First-principles data

Si0.5Ge0.5(100)-2×1 passivated with one hydrogen atom per dimer atom, recoil ejection of GeH from the surface, kick along the outward normal to the group GeH as a whole, which has 1 Ge-Ge and 2 Ge-Si bonds to the surface and whose Ge lies 1.46 Å below the highest atom, 1.22 nm² cell at 0 K, one trajectory after a recoil of 9.53 eV | r2SCAN molecular dynamics | maximum attractive force on the departing GeH 4.24 eV/Å | Δz of GeH at F_max 1.19 Å | angle of departure from the surface normal as the recoiling GeH comes clear 48 degrees | surface-parallel component of the GeH translational energy at escape 0.77 eV | ro-vibrational KE of GeH upon detachment from the surface 0.41 eV | kinetic energy Ek of the slab as the GeH comes free of the surface 0.74 eV
reaction SiH(NH2)(g) + e⁻ → Si(NH2)⁻(g) + H(g) | ωB97M-V//ωB97X-D3(BJ) (remark: not checked against measurements; a ground state's spin is unsure) | 0 K thermochemical threshold energy 3.32 eV